- alpha-Al2O3 [R-3c], vacancy of O next to a vacancy of O, charge +1, spin 1/2, about Ci symmetry, nucleus: O with 4 Al at 1.86 to 1.99 Å, 1.94 Å from the atom with the most spin, mean of 2 alike: HSE06 hybrid DFT spin-up minus spin-down p occupation in the atom's PAW sphere 0.014 electrons
- gaseous PtOCl⁺, triplet, cation of: chlorooxoplatinum: ωB97X-D3(BJ) harmonic vibrational frequency of mode 1 of 3 (ascending order) 120 cm⁻¹, harmonic vibrational frequency of mode 2 of 3 (ascending order) 452 cm⁻¹, harmonic vibrational frequency of mode 3 of 3 (ascending order) 923 cm⁻¹
- a single Ag adatom on Ir(111): transition-state theory on RPBE with r2SCAN+rVV10's prefactor (remark: the same calculation in r2SCAN+rVV10 missed its lab check on barriers) adatom hop rate per path along the easy diffusion direction at 25 °C 4.7e+10 s⁻¹
- ZnO in the NaCl (B1) structure containing 50% magnesium on the metal sites, zero external stress, random alloy modelled by one Zn24Mg24O48 SQS: r2SCAN+rVV10 V/N_cation 18.87 Å^3
- the aqueous cleavage of the Si-C bond of Si(OH)3-CH3 (a cluster model of a low-k organosilicate) by HF, 3 further explicit waters, etchant at 1 mol/L, associative path: PBE0-D3(BJ)/SMD//B3LYP-D4 (remark: this method missed its lab check) free energy of the pre-reaction complex with respect to the isolated reactants at 25 °C 13.3 kJ mol⁻¹, G(TS1) − G(separated reactants) for Si–F bond formation with H transfer at 25 °C 76.1 kJ mol⁻¹, free energy of the adduct intermediate relative to the isolated reactants at 25 °C 67.3 kJ mol⁻¹, relative Gibbs energy of TS2 at 25 °C (Si-C cleavage and 2 H transfers, separated reactants = 0) 159.4 kJ mol⁻¹, free energy of the product complex with respect to the isolated reactants at 25 °C -80.6 kJ mol⁻¹
- theta-Al2Cu [I4/mcm, No. 140], Cu-site Cd: r2SCAN meta-GGA (remark: not checked against measurements) lowest principal elastic dipole moment (positive sign: defect expands the lattice) 9.3 eV, intermediate principal elastic dipole component (sign convention: positive = expansive) 9.3 eV, highest principal component of the elastic dipole tensor, P_max (positive for expansion of the host) 11.8 eV
- polar orthorhombic (Pca21) HfO2 with Sc on 6.25% of the cation sites and compensating vacancies on 1.56% of the O sites, (111) thin film under +1% epitaxial strain, equal biaxial, one Hf30Sc2O63 SQS supercell, single-domain, Cartesian 1 along the longest lattice vector of the polar cell, 3 along +P with fluorite as the zero of polarization: r2SCAN+rVV10 (remark: not checked against measurements) e33 -1.14 C m⁻², e31 -1.70 C m⁻², e32 -1.39 C m⁻², e15 -0.26 C m⁻², e24 0.62 C m⁻²
- surface reaction CH3NH2(a) → CH3(a) + NH2(a) over Si-terminated IrSi(011) (axes b < a < c): optB88-vdW//rev-vdW-DF2 (remark: not checked against measurements) surface reaction energy ΔE, each adsorbate in its own cell -0.70 eV
- a 3-atom Rh cluster on bare wurtzite ZnO(10-10), lowest form found, unreacted with the surface: rev-vdW-DF2 (remark: the same calculation in r2SCAN+rVV10 missed its lab check; rests on an intact structure that is metastable against reacting with the surface) energy required to detach a single atom from the cluster onto the bare surface as an isolated adatom 1.97 eV
- NH2 adsorbed on the Mo(110) surface precovered with 2.7 × 10^14 N(CH3)2/cm², slab cell with a surface area of 1.12 nm²: rev-vdW-DF2 (remark: this method missed its lab check on clean surfaces) E_f (vs. NH3(g), H2(g)) -1.21 eV, adsorption energy penalty vs. the clean surface (positive = weaker binding) 0.03 eV
- HfF4 (100) surface, ligand transfer F* + BCl3 → Cl* + BFCl2, which hands Cl to a top Hf atom (originally bonded to 6 F), 1.52 nm² slab cell: RPBE//r2SCAN+rVV10 (remark: r2SCAN+rVV10 missed its lab check on barriers) barrier height measured from the adsorbed state 0.12 eV, apparent activation barrier relative to the separated reactants 0.65 eV, backward barrier from the adsorbed product state 0.05 eV, overall activation energy with desorption included, taken as the largest climb from any state to a later one 0.68 eV
- amorphous In-Ga-Zn-O (In:Ga:Zn = 3:1:2), In atom (neighbours O at 2.09, 2.12, 2.19, 2.19, 2.25 and 2.29 Å; nearest metal Ga at 2.77 Å; 2.64 Å from the defect) at interstitial H (charge 0; as H on metal; nearest metals Zn at 1.7 Å, In at 2.6 Å, In at 2.7 Å, Zn at 3.0 Å and Ga at 3.0 Å): HSE06 on r2SCAN geometries (remark: a learned potential made the glass; the structure isn't a minimum in HSE06; this form is never the stable one in HSE06) l = 0 component of the spin population in the atom's PAW augmentation sphere -0.003 electrons, on-site p spin magnetisation within the PAW radius -0.003 electrons, d-projected spin population within the atomic PAW sphere 0.000 electrons
- beta-Si3N4, missing N atom, net charge -3, at the N lattice position having 3 Si atoms 1.73 to 1.74 Å away: r2SCAN meta-GGA (remark: such values missed their lab check; the frozen core may make Si's shifts 10 to 20% too large) Si 2p EB(defective) − EB(pristine) in the initial-state picture for an atom 1.3 Å from the defect centre -2.97 eV, initial-state Si 2p core-level binding-energy shift relative to the perfect crystal, averaged over 2 atoms 1.5 Å from the defect center -3.13 eV, Si 2p EB(defective) − EB(pristine) in the initial-state picture for an atom 3.1 Å from the defect centre -1.51 eV, Si 2p EB(defective) − EB(pristine) in the initial-state picture for an atom 3.2 Å from the defect centre -1.54 eV, initial-state Si 2p core-level binding-energy shift relative to the perfect crystal, averaged over 2 atoms 3.3 Å from the defect center -1.77 eV
- gaseous (CH3)2NC(N)NCH(CH3)2: ωB97M-V//ωB97X-D3(BJ) (remark: not checked against measurements) adiabatic electron affinity 1.92 eV
- amorphous In-Ga-Zn-O (In:Ga:Zn = 1:3:2), O atom (bonded to 2 In and 2 Zn; 3.94 Å from the defect) at interstitial H (charge -1; as a hydroxyl; nearest metals Zn at 2.4 Å, Zn at 2.5 Å, Ga at 2.5 Å, Zn at 2.8 Å and In at 3.1 Å): r2SCAN meta-GGA (remark: not checked against measurements; a learned potential made the glass; metals trap two of the electrons, and in HSE06 such forms are almost never as stable as charge +1; includes a lasting rearrangement of the glass; without the cell's charged background, about 0.2 eV higher per unit of positive charge; with the core hole its sign may differ) initial-state O 1s core-level shift (CLS) from the mean O binding energy in the defect-free film -0.02 eV, ΔEB(O 1s, initial state) with respect to the same site in the defect-free cell -0.09 eV
- GeSi3 [P-4m2, No. 115], Ge-site K, ordered compound, μi set to the pure elements: r2SCAN with HSE06 band edges (remark: not converged with the cell's size; not checked against measurements) defect formation energy at mid-gap 4.60 eV, lowest-formation-energy charge state at midgap 0.00 e